{"formula": "La-doped tetragonal (P42/nmc) ZrO₂ with La on 6.25% of cation sites and compensating vacancies on 1.56% of O sites", "case": "film constrained in plane to the (111) net of the polar phase, biaxially strained by +3%, own lowest-energy orientation, alloy modeled by one Zr₃₀La₂O₆₃ SQS", "xc": "r2SCAN+rVV10", "remark": "this method missed its lab check; the tetragonal cell is distorted, and is tetragonal only on average", "energy relative to the monoclinic film [meV per formula unit]": 14.1}